Calculated properties

HSE06 on r2SCAN geometries run on amorphous InGaZnO4 quenched at 3 K/ps, Zn atom (bonded to 4 O at 1.95 to 2.05 Å), defect-free, quenched sample 7 (remark: such values missed their lab check; a learned potential made the glass; the sign means little, as η is near 1) finished: quadrupole coupling C_Q of ⁶⁷Zn = -19.4 MHz